Simulation summary

revM06 predicts that Al2S2Te in I41md has a volume of 25.2 Å³/atom.